Computed values

Formula  Space group  Functional  Result
CaFe4O6  Cmcm  r2SCAN+U  average QTAIM atomic volume of Ca 10.9 Å^3; average QTAIM atomic volume of Fe 8.4 Å^3; average QTAIM atomic volume of O 12.0 Å^3
rhombohedral SrLaSeS  R3m, #160  r2SCAN+rVV10  average QTAIM atomic volume of Sr 18.9 Å^3; average QTAIM atomic volume of La 23.3 Å^3; average QTAIM atomic volume of Se 35.7 Å^3; average QTAIM atomic volume of S 31.9 Å^3
tetragonal Pd12Ga3Sn  P4/mmm, #123  r2SCAN meta-GGA  average QTAIM atomic volume of Pd 15.7 Å^3; average QTAIM atomic volume of Ga 12.0 Å^3; average QTAIM atomic volume of Sn 15.2 Å^3
tetragonal K2PaNbO6  P4mm, #99  r2SCAN meta-GGA  average QTAIM atomic volume of K 17.5 Å^3; average QTAIM atomic volume of Pa 15.5 Å^3; average QTAIM atomic volume of Nb 9.5 Å^3; average QTAIM atomic volume of O 14.8 Å^3
orthorhombic Pd14AgZn  Amm2, #38  r2SCAN meta-GGA  average QTAIM atomic volume of Pd 15.3 Å^3; average QTAIM atomic volume of Ag 14.9 Å^3; average QTAIM atomic volume of Zn 11.4 Å^3
BaSr2Ca  F-43m  r2SCAN meta-GGA  average QTAIM atomic volume of Ba 47.7 Å^3; average QTAIM atomic volume of Sr 45.4 Å^3; average QTAIM atomic volume of Ca 79.8 Å^3
Lu3Ir  Pnma  r2SCAN meta-GGA  average QTAIM atomic volume of Lu 20.5 Å^3; average QTAIM atomic volume of Ir 36.5 Å^3
tetragonal CoTiNbO6  P42nm, #102  r2SCAN+U  average QTAIM atomic volume of Co 7.3 Å^3; average QTAIM atomic volume of Ti 6.8 Å^3; average QTAIM atomic volume of Nb 8.8 Å^3; average QTAIM atomic volume of O 11.7 Å^3